Task: estimate the PET-MAD-S 1.6 (machine-learned potential) result for TaVB2 (space group Pm).
Answer: mixing energy relative to TaB and VB in the Cmcm structure 29.99 meV/atom